Calculated properties

monoclinic HgSiO$_{3}$ (space group No. 12) / DFT-PBEsol / m$_{e}$*: 0.19 m0
orthorhombic ordered Hf$_{0.5}$Ti$_{0.5}$O$_{2}$ (space group No. 31), uniaxial ε_[010] = +3%, ε$_{⊥}$ = 0 / DFT-PBEsol / m$_{e}$*: 1.04 m0
orthorhombic ordered W$_{0.75}$Mo$_{0.25}$O$_{3}$ (space group No. 25), uniaxial [010] strain of +2.4% / DFT-PBE (remark: doubtful) / m$_{e}$*: 0.24 m0
trigonal Ge$_{5}$Si$_{7}$ (space group No. 156) / revPBE / m$_{e}$*: 0.28 m0
β-NaFeO2-type MgSiN$_{2}$, biaxial ε$_{∥}$ = +1%, (010) plane / DFT-PBEsol / m$_{e}$*: 0.35 m0
monoclinic TiZrPbCaO$_{6}$ (space group No. 6), biaxial ε$_{∥}$ = +3%, (010) plane / DFT-PBEsol (remark: doubtful) / m$_{e}$*: 1.13 m0
rhombohedral AuSbS$_{2}$ (space group No. 160) / vdW-DF / m$_{e}$*: 0.09 m0
monoclinic SnZrPb$_{2}$Se$_{6}$ (space group No. 8) / DFT-PBEsol / m$_{e}$*: 0.51 m0